DFT results

When monoclinic Nb-V-Mo compound Nb5VMo2 (C2) is calculated with PET-OMat-S (machine-learned potential) (remark: without LO-TO splitting), the highest phonon wavenumber at q = 0 (without LO–TO splitting) is 240 cm^-1.
We ran DFT-PBEsol on orthorhombic Zr-Ag-Al compound Zr2AgAl (Pmm2) and found that its formation energy per atom is -0.25 eV atom⁻¹.